First-principles data

r²SCAN gives Al4 As5 In1 Te1 Zn1 (Pc) an E_form of -0.55 eV per atom.
r2SCAN+rVV10 predicts that Ag1 K1 Na1 S4 Sb1 (I-4) has an E_form of -0.74 eV per atom.
r2SCAN+U+rVV10 gives Lu2 O12 Si3 V2 (I4_1/acd) an E_form of -3.18 eV per atom.
r2SCAN+U predicts that Ca1 Nd1 Ni1 O6 Ta1 (P-1) has an E_form of -3.09 eV per atom.